r2SCAN predicts that the 99Ru Mössbauer spectrum of NiRuAs (P21/m) has a site-averaged isomer shift δ$_{IS}$ (rel. to Ru metal) of -0.83 mm/s.

r2SCAN gives Sc4ZrIn5 (P4/mmm) an interband contribution to ε$_{2}$ at 3 eV of 15 and an interband contribution to ε$_{2}$ at 5 eV of 11.